{"compound": "silver magnesium uranium sulfide (AgMgUS4)", "space_group": "#74", "method": "r2SCAN", "distance to the convex hull [meV per atom]": 5, "cohesive energy [eV per atom]": 4.42, "density [g/cm³]": 5.15, "formation enthalpy with spin-orbit coupling [eV per atom]": -1.312}